Calculated properties

With DFT-r2SCAN, we obtain for Sb substitution for Si at the (111) TB in MnP-type NiSi (most stable site, solute coverage of 1 atom per 1.14 nm²) a closest Sb-Ni separation at the solute atom of 2.43 Å, a closest Sb-Si separation at the solute atom of 2.79 Å, a Bader charge on the Sb solute atom of 0.30 e and a Voronoi atomic volume of segregated Sb of 14.6 Å³.